According to DFT-LDA, Al6As4SbP (space group C222) has a volume of 22.8 Å³/atom.
At the PET-OMat-S (machine-learned potential) level, HfTiGeSi3 (space group C2) shows a volume of 15.7 Å³/atom.
According to r²SCAN, PtAu (space group P-6m2) has a volume of 16.4 Å³/atom.
According to MACE-MPA-0 (machine-learned potential), Mg3F2Br4 (space group I4/mmm) has a volume of 26.0 Å³/atom.
At the r²SCAN level, Lu2VAsS8 (space group I-4m2) shows a volume of 23.6 Å³/atom.
According to GGA-PBE, Sc2PtZn (space group Fm-3m) has a volume of 18.2 Å³/atom.
According to PBEsol+D3(BJ), CdZnCl4 (space group C2/m) has a volume of 21.4 Å³/atom.
At the PET-MAD-S 1.6 (machine-learned potential) level, Ti2HfCN2 (space group I4/mmm) shows a volume of 10.6 Å³/atom.